First-principles data

amorphous InGaZnO_x (In/Ga/Zn molar ratio 1/2/1), In atom (neighbours O at 2.09, 2.11, 2.18, 2.21 and 2.23 Å; nearest metal Ga at 2.88 Å; 2.44 Å from the defect) at an O vacancy (charge +1; the missing O was bonded to 3 In and 1 Ga; nearest metals In at 2.4 Å, In at 2.4 Å, In at 2.6 Å, Ga at 2.9 Å and Zn at 3.1 Å) by LAK on r²SCAN geometries (remark: a learned potential made the glass; it may ionize in a larger cell; this form is never the stable one in HSE06) => N$_s$↑ − N$_s$↓ in the atom's PAW sphere 0.018 electrons, n$_p$↑ − n$_p$↓ within the atomic PAW sphere 0.005 electrons, on-site d spin population (PAW sphere) 0.002 electrons
bare Ru(0001), ordered monolayer of the sulfonic acid C12H26O3S (R-SO3H → RSO3* + ½ H2, R = dodecyl), 4.54 molecules per nm², 2 per cell by optB88-vdW on rev-vdW-DF2 geometries (remark: not checked against measurements; noisy by about 0.05 eV) => work function of the unfunctionalized surface 5.32 eV
gas-phase dissociation SbMe2⁺ → SbMe⁺ + CH3 by ωB97M-V//ωB97X-D3(BJ) (remark: not checked against measurements) => ΔE of dissociation at 0 K 2.70 eV
cyclo[CH2CH2CH2CHCH] adsorbed on Ir(211) by detailed balance with unit sticking on rev-vdW-DF2 (remark: this method missed its lab check on binding energies) => log10 of the rate constant for desorption in s⁻¹ at 200 °C -5.3, log10 of the rate constant for desorption in s⁻¹ at 300 °C -1.3, log10 of the rate constant for desorption in s⁻¹ at 400 °C 1.5
gaseous RuOBr2, name: dibromooxoruthenium by ωB97M-V without VV10//ωB97X-D3(BJ) (remark: a ground state's spin is unsure) => dipole moment 0.80 D
monoclinic HfO$_2$, space group P21/c, with Si substituted on 6.25% of the cation sublattice, in-plane cell vectors of the polar phase's (111) plane scaled by -2% biaxial strain, own orientation of lowest energy, one special quasi-random Hf$_{30}$Si$_2$O$_{64}$ cell by HSE06 on r²SCAN+rVV10 geometries (remark: not checked against measurements; the monoclinic phase is strongly distorted) => ΔE relative to the polar Pca2_1 film -63.5 meV per formula unit
SiHI$_3$* → SiHI$_2$* + I* on the Si-terminated C54-TiSi$_2$(111) surface by harmonic transition-state theory on rev-vdW-DF2 (remark: this method missed its lab check on barriers) => 200 °C forward rate constant, log10(k/s⁻¹) 10.4, 300 °C forward rate constant, log10(k/s⁻¹) 10.8, 400 °C forward rate constant, log10(k/s⁻¹) 11.0, log10 of the site-normalized backward rate constant in s⁻¹ at unit coverages, 300 °C 0.5, log10 of the reactive sticking probability at 300 °C -1.1
W at the bcc Mo Σ19 (116)[1$\bar{1}$0] symmetric tilt boundary, solute coverage of one atom per 0.61 nm² by RPBE (remark: the same calculation in r2SCAN missed its lab check) => ΔE$_{seg}$ for the most stable segregation site, bulk Mo substitutional reference (negative = attractive) 0.00 eV